Calculated properties

Ni2 Pd1 in I4/mmm, Be interstitial
functional: r²SCAN
binding energy of one added Be atom: -0.81 eV
volume that one added Be atom takes up: 10.9 Å³
change of the cell's net moment with one Be atom added: -0.02 μB

Ca16Cr15WO48 in P-1
functional: r²SCAN+U
bulk modulus: 191 GPa

Ge1 K2 Te4 Zn1 in I$\bar{4}$2m
functional: HSE06
theoretical band gap: 1.0 eV

Sc2Ti2O7 in C2/m
functional: G0W0@r²SCAN
theoretical band gap by G0W0: 5.99 eV

Ag7 Bi1 Cr8 S32 Zr8 in Fmm2
functional: r²SCAN
remark: the magnetic order is undecided
net magnetic moment: 0.5 μB/atom

BaCu4Ge2 in R-3m
functional: r²SCAN
bulk modulus: 82 GPa

Al3 Cu2 in P$\bar{3}$m1
functional: r²SCAN
bulk modulus: 117 GPa

As3 Mg4 Na1 O12 in I$\bar{4}$2d
functional: r²SCAN+rVV10
bulk modulus: 125 GPa